- Al2Se3 (Cc): r²SCAN mass density 3.84 g/cm3, ΔE vs. competing phases -43 meV/atom, cohesion energy 3.97 eV atom⁻¹; vs expt.: density 3.91 g/cm³ (monoclinic); Al2Se3 (phase not stated): cohesive energy 3.93 eV per atom (heats of formation)
- trigonal HfCdN2 (P3m1, #156): r²SCAN mass density 9.71 g/cm3, ΔE vs. competing phases 129 meV/atom, cohesion energy 5.22 eV atom⁻¹
- cubic Ru2ZrSc (Fm-3m, #225): r²SCAN formation energy from the elements -0.71 eV atom⁻¹
- monoclinic C6O2F4 (P21/c, #14): r²SCAN ε∞ (r2SCAN) 2.93
- triclinic V4Nb4CaBa7O24 (P1, #1): HSE site magnetic moment (max.) 1.49 μ_B, net magnetization 0.00 T, FM stabilisation energy against the most favourable competing order -17 meV per magnetic atom
- monoclinic TiGeTe6 (C2/m, #12): HSE computed Eg (direct) 0.76 eV
- monoclinic TiZr2Te4 (C2/m, #12): r2SCAN+rVV10 mass density 6.66 g/cm3, ΔE vs. competing phases -1 meV/atom, cohesion energy 4.86 eV atom⁻¹, N(EF) 0.51 per eV per atom
- monoclinic GaK3S3 (P21/c, #14): r²SCAN computed Eg 3.35 eV
- Cr23C6-type Co23B6(1 1 1) slab: r²SCAN (remark: on (111), next to Co) Ea(H2O* dissociation, r2SCAN) 0.75 eV, r2SCAN E_act for surface dissociation of H2O (gas-phase initial state) 0.11 eV, adsorption energy ΔE_ads of H2O dissociated into neighboring fragments, calculated with r2SCAN -1.01 eV, ETS for H2O dissociation in r2SCAN 0.105 eV
- monoclinic Ti5N2(3 1 -1) slab (C2/c, #15): r2SCAN+rVV10 E_surf 2.77 J/m2
- Cd2Ta2O7 (Fd-3m), (211) surface: r²SCAN E_surf 1.58 J/m2
- Tc7Fe3 (P21): r²SCAN mass density 10.48 g/cm3, ΔE vs. competing phases 86 meV/atom, cohesion energy 5.69 eV atom⁻¹, N(EF) 0.91 per eV per atom